Simulation summary

Calculations on oxygen at an interstitial site (Oᵢ) in zinc-blende aluminum antimonide (net charge -2 e) with DFT-HSE06 yield a distance from O to Sb (the 4th to 6th nearest Sb) of 3.38 Å and a stretching force constant between O and Sb (the 4th to 6th nearest Sb) of 1.0 eV/Å².